silver scandium oxide Ag3ScO3 in R-3c, no. 167 by r²SCAN → magnetization M 0.00 Bohr magnetons per atom
BaMg2In2N4 in C2/m by r²SCAN → magnetization M 0.00 Bohr magnetons per atom
palladium aluminate in P42/mcm, no. 132 by r²SCAN → magnetization M 0.00 Bohr magnetons per atom
Ca-Nb-Pd compound CaNb4Pd2 in P1, no. 1 by r²SCAN → magnetization M 0.00 Bohr magnetons per atom
SrFe6Sb in P-6m2 by r²SCAN → magnetization M 2.09 Bohr magnetons per atom
Ca-Au-Al compound CaAu2Al in Pnma, no. 62 by r²SCAN → magnetization M 0.00 Bohr magnetons per atom
TiTcO4 in C2/m by r²SCAN+U → magnetization M 0.00 Bohr magnetons per atom
strontium copper manganese oxide SrCuMn2O5 in Pnma, no. 62 by r²SCAN+U → magnetization M 0.78 Bohr magnetons per atom
rubidium lithium copper chloride RbLiCu2Cl4 in I222, no. 23 by r²SCAN+rVV10 → magnetization M 0.00 Bohr magnetons per atom
Co2SrGeO6 in Ama2, no. 40 by r²SCAN+U → magnetization M 0.00 Bohr magnetons per atom
radium rhodium copper hydride RaRhCuH6 in Pbcm, no. 57 by r²SCAN → magnetization M 0.00 Bohr magnetons per atom
Cr2InAs3 in Immm by r²SCAN+rVV10 (remark: the magnetic order is undecided) → magnetization M 1.03 Bohr magnetons per atom
RaHfO3 in Pm-3m by r²SCAN → magnetization M 0.00 Bohr magnetons per atom
ruthenium trioxide in Pm-3m, no. 221 by r²SCAN+rVV10 → magnetization M 0.00 Bohr magnetons per atom
MnFe2In3O9 in Cmcm by r²SCAN+U → magnetization M 0.27 Bohr magnetons per atom
manganese silicide Mn2Si in P4/nmm, no. 129 by r²SCAN → magnetization M 0.00 Bohr magnetons per atom
V-W-Cu compound V3W5Cu2 in P-1, no. 2 by r²SCAN (remark: the magnetic order is undecided) → magnetization M 0.03 Bohr magnetons per atom
CuGeSbS4 in R3c, no. 161 by optB86b-vdW → magnetization M 0.00 Bohr magnetons per atom
tantalum cobalt silicide Ta6Co6Si in R-3m, no. 166 by PBEsol → magnetization M 0.00 Bohr magnetons per atom
TiCu2SeO6 in P6322, no. 182 by r²SCAN+rVV10 → magnetization M 0.00 Bohr magnetons per atom
MgGaAsPo in R3m by r²SCAN → magnetization M 0.00 Bohr magnetons per atom
Li2Ca2NdYF12 in Pc by r²SCAN0 (remark: 4f moments left out) → magnetization M 0.00 Bohr magnetons per atom
magnesium nitride in P-3m1, no. 164 by r²SCAN → magnetization M 0.00 Bohr magnetons per atom
Ti5NiN in C2/m by r²SCAN → magnetization M 0.00 Bohr magnetons per atom
tin carbide Sn2C in Pmma, no. 51 by r²SCAN (remark: the magnetic order is undecided) → magnetization M 0.04 Bohr magnetons per atom
magnesium beryllium silicide MgBeSi in F-43m, no. 216 by r²SCAN → magnetization M 0.00 Bohr magnetons per atom
palladium titanium sulfide Pd3TiS4 in Pm-3n, no. 223 by PBEsol → magnetization M 0.00 Bohr magnetons per atom
Ni3BBrO8 in R-3m by r²SCAN+U → magnetization M 0.00 Bohr magnetons per atom
CsPO3 in P212121 by r²SCAN0 → magnetization M 0.00 Bohr magnetons per atom
CuZn2FeO4 in P-3m1 by HSE06 → magnetization M 0.00 Bohr magnetons per atom
Ba2ThZr4N8 in I4mm by r²SCAN → magnetization M 0.00 Bohr magnetons per atom
titanium silver germanide Ti3Ag2Ge3 in Pmmn, no. 59 by r²SCAN → magnetization M 0.00 Bohr magnetons per atom